Simulation summary

| crystal | system | functional | remark | result |
|---|---|---|---|---|
| gaseous MnCl(CO)5 | name: pentacarbonylchloromanganese | G0W0@ωB97X-D3(BJ)//ωB97X-D3(BJ) | not checked against measurements | BE of occupied level 7 (levels counted from the highest, degeneracies grouped) 15.4 eV; BE of occupied level 8 (levels counted from the highest, degeneracies grouped) 16.5 eV; BE of occupied level 9 (levels counted from the highest, degeneracies grouped) 17.0 eV; BE of occupied level 10 (levels counted from the highest, degeneracies grouped) 17.6 eV; BE of occupied level 11 (levels counted from the highest, degeneracies grouped) 19.6 eV; BE of occupied level 12 (levels counted from the highest, degeneracies grouped) 20.3 eV |
| gaseous Ta(SH)2 | name: bis(sulfanyl)tantalum | G0W0@ωB97X-D3(BJ)//ωB97X-D3(BJ) | not checked against measurements; a ground state's spin is unsure | BE of occupied level 7 (levels counted from the highest, degeneracies grouped) 12.3 eV; BE of occupied level 8 (levels counted from the highest, degeneracies grouped) 14.3 eV; BE of occupied level 9 (levels counted from the highest, degeneracies grouped) 22.1 eV; BE of occupied level 10 (levels counted from the highest, degeneracies grouped) 22.6 eV |
| gaseous Zr(NH2)2 | name: diamidozirconium | G0W0@ωB97X-D3(BJ)//ωB97X-D3(BJ) | not checked against measurements; a ground state's spin is unsure; spin-contaminated | BE of occupied level 7 (levels counted from the highest, degeneracies grouped) 16.1 eV; BE of occupied level 8 (levels counted from the highest, degeneracies grouped) 25.6 eV; BE of occupied level 9 (levels counted from the highest, degeneracies grouped) 36.4 eV |
| gaseous SiH2(NMe2)2 | name: bis(dimethylamino)silane | G0W0@ωB97X-D3(BJ)//ωB97X-D3(BJ) | - | BE of occupied level 7 (levels counted from the highest, degeneracies grouped) 15.2 eV; BE of occupied level 8 (levels counted from the highest, degeneracies grouped) 15.7 eV; BE of occupied level 9 (levels counted from the highest, degeneracies grouped) 16.1 eV; BE of occupied level 10 (levels counted from the highest, degeneracies grouped) 17.6 eV |
| gaseous VCl | name: vanadium monochloride | G0W0@ωB97X-D3(BJ)//ωB97X-D3(BJ) | not checked against measurements | BE of occupied level 7 (levels counted from the highest, degeneracies grouped) 11.6 eV; BE of occupied level 8 (levels counted from the highest, degeneracies grouped) 11.8 eV; BE of occupied level 9 (levels counted from the highest, degeneracies grouped) 23.2 eV |
| gaseous V(O)Me2 | name: dimethyloxovanadium | G0W0@ωB97X-D3(BJ)//ωB97X-D3(BJ) | not checked against measurements | BE of occupied level 7 (levels counted from the highest, degeneracies grouped) 13.9 eV; BE of occupied level 8 (levels counted from the highest, degeneracies grouped) 14.1 eV; BE of occupied level 9 (levels counted from the highest, degeneracies grouped) 21.7 eV; BE of occupied level 10 (levels counted from the highest, degeneracies grouped) 27.6 eV |
| gaseous YCl2(OSiMe3) | name: dichloro(trimethylsiloxo)yttrium | G0W0@ωB97X-D3(BJ)//ωB97X-D3(BJ) | not checked against measurements | BE of occupied level 7 (levels counted from the highest, degeneracies grouped) 13.1 eV; BE of occupied level 8 (levels counted from the highest, degeneracies grouped) 13.7 eV; BE of occupied level 9 (levels counted from the highest, degeneracies grouped) 14.1 eV; BE of occupied level 10 (levels counted from the highest, degeneracies grouped) 14.6 eV; BE of occupied level 11 (levels counted from the highest, degeneracies grouped) 16.2 eV; BE of occupied level 12 (levels counted from the highest, degeneracies grouped) 22.2 eV |
| gaseous Mo(NtBu)2(OH)2 | name: bis(tert-butylimido)dihydroxomolybdenum | G0W0@ωB97X-D3(BJ)//ωB97X-D3(BJ) | not checked against measurements | BE of occupied level 7 (levels counted from the highest, degeneracies grouped) 12.2 eV; BE of occupied level 8 (levels counted from the highest, degeneracies grouped) 12.4 eV; BE of occupied level 9 (levels counted from the highest, degeneracies grouped) 12.7 eV; BE of occupied level 10 (levels counted from the highest, degeneracies grouped) 13.0 eV; BE of occupied level 11 (levels counted from the highest, degeneracies grouped) 13.2 eV; BE of occupied level 12 (levels counted from the highest, degeneracies grouped) 14.0 eV |